Simulation summary

DFT-r2SCAN run on hexagonal Y2HfGeN2(10-10) surface in No. 194 finished: γ_surf = 1.16 J/m²
DFT-r2SCAN run on YZn2 in P6/mmm, (10-11) surface finished: γ_surf = 1.10 J/m²
r2SCAN+rVV10 run on hexagonal KXe34Cl(10-12) surface in No. 187 finished: γ_surf = 0.09 J/m²
r2SCAN+rVV10 run on orthorhombic Cs2CuVTe4(011) surface in No. 70 (remark: perhaps lowered by a distortion) finished: γ_surf = 0.16 J/m²
DFT-r2SCAN run on triclinic ordered Ge0.4375Si0.5625(001) surface in No. 1 finished: γ_surf = 1.30 J/m²
DFT-r2SCAN run on CaLaO2 in R-3m, (10-14) surface finished: γ_surf = 0.77 J/m²
DFT-r2SCAN run on orthorhombic SrLaSiO3N(011) surface in No. 62 finished: γ_surf = 1.21 J/m²
DFT-r2SCAN run on hexagonal InAs3O9(10-11) surface in No. 188 (remark: perhaps lowered by a distortion) finished: γ_surf = 0.69 J/m²
DFT-r2SCAN run on orthorhombic ScGaGe(151) surface in No. 63 finished: γ_surf = 0.93 J/m²
DFT-r2SCAN run on MgSO4 in I-4, (112) surface finished: γ_surf = 0.46 J/m²
DFT-r2SCAN run on hexagonal Sc3PbB5(0001) surface in No. 187 finished: γ_surf = 0.38 J/m²
DFT-r2SCAN run on monoclinic Sr11CaGdBi11Cu12S36(10-1) surface in No. 6 (remark: may be polar) finished: γ_surf = 0.53 J/m²